Simulation summary

r2SCAN+rVV10//rev-vdW-DF2 run on conversion of surface-bound CH3OH to surface-bound CH3O and one H adatom on Ru(10-15) with acac preadsorbed at an areal density of 1.8 nm⁻², 1.69 nm² cell, acac: acetylacetonate (remark: the same calculation in rev-vdW-DF2 missed its lab check on clean surfaces' barriers; the barrier may be too high, as the path starts above the reactants' lowest state; the clean surface's cell may differ in width) finished: energy of the transition state less that on the clean surface, both relative to the gas = 0.40 eV